According to r2SCAN+rVV10, an anatase TiO2/SiO2 (001) superlattice (alternating 2 and 2 cation layers, stress-free, space group P21/m, axes of the ideal anatase cell with a ≤ b) (remark: not checked against measurements) has a cell parameter a of 3.519 Å, a lattice parameter b of 3.592 Å, a cell parameter along the c axis of 9.322 Å, a V per formula unit of 29.36 Å³ and a maximum deviation from 90° of the angles between lattice vectors of 4.4 degrees. According to r2SCAN, an interstitial K atom in a-SiC:H with 42% H (charge state +1, averaged over cells) (remark: the glass is a bond-switching model) has a net spin moment at the transition state of migration of 0 μB, a shortest interatomic distance to K at the migration transition state of 2.11 Å and an E_strain of the glass (transition state of migration) of 0.82 eV. According to DD-r2SCAN, Y on La's site in hexagonal La2O3 (space group P-3m1) (net spin 0 μB at charge 0 and 1 μB at charge -1) (remark: the host also self-traps holes; such values missed their lab check) has a vertical emission energy for radiative hole capture at charge state -1 of 4.55 eV. At the optB88-vdW//rev-vdW-DF2 level, the reaction TiBr4* + H* → TiBr3* + HBr* on Si/Ti-terminated C54-TiSi2(131) (axes a < b < c) (remark: the same calculation in rev-vdW-DF2 missed its lab check; probably too high; only an estimate, as no saddle converged) shows an activation barrier with respect to the separately adsorbed reactants of 1.27 eV. At the RPBE on rescaled PBEsol geometries level, the (2 2 3) surface of Al3Sc (L12 structure, unreconstructed, vicinal to (111), second lowest-energy edge termination in PBEsol at midway chemical potentials, whose least coordinated atom is Al with 7 neighbours, with 0.33 fewer Sc atoms per period than the crystal and its terraces would have) (remark: not checked against measurements) shows an E_surf (chemical potentials midway between the pure elements' limits) of 1.28 J/m². According to r2SCAN+rVV10 on r2SCAN geometries, an additional Ru atom in porous low-k organosilicate (SiCOH) containing two CH3 groups for every three Si (charge state q = +2, electron chemical potential at midgap, average over the cells' most stable sites) (remark: not checked against measurements; the glass is a bond-switching model) has a heat of solution relative to bulk Ru of 7.23 eV and an E_sol (ref. free Ru atom) of 0.56 eV. At the LAK on r2SCAN geometries level, an O atom (bonded to 2 Ga and 1 Zn; 1.77 Å from the defect) at interstitial H (charge -1; as a hydroxyl; nearest metals Ga at 2.4 Å, In at 2.6 Å, In at 2.8 Å, Ga at 2.8 Å and In at 2.8 Å) in underdense amorphous InGaZnO4 of density 5.53 g/cm³ (remark: such values missed their lab check; a learned potential made the glass; the structure isn't a minimum in HSE06; metals trap two of the electrons, and in HSE06 such forms are almost never as stable as charge +1; includes a lasting rearrangement of the glass) shows an oxygen-17 quadrupolar coupling C_Q of 4.47 MHz. According to r2SCAN+rVV10, the reaction [C2H5O]* + Hf(OtBu)4 → OtBu* + [C2H5O]Hf(OtBu)3 (Hf(OtBu)4 = tetrakis(tert-butoxo)hafnium) at a full inhibitor layer of ethanol (bound by EtOH → C2H5O* + ½ H2; 5.7 per nm²), less one molecule per cell, on bare (0001) face of ruthenium (simulation cell cross-section 1.57 nm²) (remark: not checked against measurements; an unconfirmed saddle) has a transition-state energy relative to the separated reactants of 0.81 eV and a transition-state energy relative to the adsorbed state of 1.72 eV.